DFT results

* In7N2P4As (R3m, no. 160): HISS calculated band gap 0.0 eV
* MgB2GeN4 (I-42m, no. 121), at a pressure of 4 GPa: r2SCAN meta-GGA lattice parameter a 3.991 Å, c 8.373 Å, calculated density 4.348 g cm⁻³, average distance from each atom to its closest neighbor 1.704 Å, shortest B–X distance (X in the first shell) 1.642 Å, longest B bond length in the first coordination shell 1.642 Å